Calculations on Li6Eu5Sn9 (space group Cmcm) with r2SCAN yield a spontaneous magnetization of 0.16 T and a spin polarization at the Fermi level of -2 %.